DFT results

crystal; symmetry; method; remark; energy of mixing ΔE_mix (reference states: Sn4S5 and Sn4Se5, both in space group I4/m) [meV/atom]
Sn4Se4S; Cm; HSE06; doubtful: it includes the strain energy of another functional's geometry; 2.223